First-principles data

When the (110) surface of TiFeCoSn [F-43m] (8.5 Å film) is calculated with DFT (PBEsol) (remark: doubtful), the work function is 4.4 eV.
When NaCl-type neptunium nitride is calculated with r2SCAN meta-GGA, the calculated band gap is 0.0 eV. As measured, it has a band gap of 0 eV (NaCl type, metallic, no gap).
When CsKMg2SbAs [Imm2, orthorhombic] is calculated with BEEF-vdW, the hole mass (harmonic mean over directions) is 0.586 m_e, the shear modulus (Hill average) is 11.49 GPa, the Young's modulus (Hill average) is 28.16 GPa, the highest zone-centre vibration of the computed cell is 276.2 cm⁻¹, the Poisson's ratio (Hill average) is 0.226 and the longitudinal speed of sound in a polycrystal is 3.077 km/s.
We ran HSE06 hybrid DFT on a slab model of the (110) surface of intermetallic TiTaMnIr (thickness ~9 Å, Pt replacing the outermost Ir atoms) and found that its density of states within about 0.2 eV of the Fermi level is 0.405 states/eV per atom.
We ran DFT-LDA on a slab model of the (111) surface of palladium nickel nitride (Pd2Ni6N) (approximately 8 Å thick, indexed in the ordered unit cell, with Co on the outermost Ni sites) and found that its work function is 5.4 eV.
We ran r2SCAN meta-GGA on the (0 1 0) face of tantalum selenide (Ta2Se3) [P2_1/m, monoclinic] (t_film = 5.0 Å) and found that its electron affinity is 4.2 eV.
When Hf substituting for Ti (site 2 of 2) in intermetallic Ti2MoAl5 [P4/mmm, tetragonal] (substituted fraction x = 1/8) is calculated with r2SCAN meta-GGA, the substitution energy is 0.3 eV.
When intermetallic Mg4AgGa5 [P4/mmm, tetragonal] is calculated with r2SCAN meta-GGA, the volume is 18 Å³/atom.